| Crystal | Symmetry | System | Functional | Remark | Result |
|---|---|---|---|---|---|
| Y substitution at W paired with a neighbouring H adatom, free-standing 2D 2H-WS<sub>2</sub> | - | - | r2SCAN+rVV10 | the same atoms are lower as another defect; not checked against measurements | complex binding energy (neutral defects, isolated defects minus complex) 1.59 eV |
| molybdenite (MoS<sub>2</sub>) | P6<sub>3</sub>/mmc, no. 194 | (O<sub>S</sub> + Cl<sub>S</sub>) complex, 2H polytype, at the measured lattice, charge +1, C3v symmetry, local vibrational mode: the 2nd highest of 3, 2-fold degenerate | r²SCAN | - | KE(defect O)/KE(mode) 0.88; squared amplitude of the normalized mass-weighted eigenvector on a Mo atom 2.05 Å from the defect O, largest of 3 such values 0.04; fraction of the mode's kinetic energy on a Mo atom 2.05 Å from the defect's O atom (2nd largest fraction among 3 such atoms) 0.04; 3rd highest kinetic energy distribution (KED) fraction among the 3 molybdenum atoms 2.05 Å from the defect's oxygen 0.04 |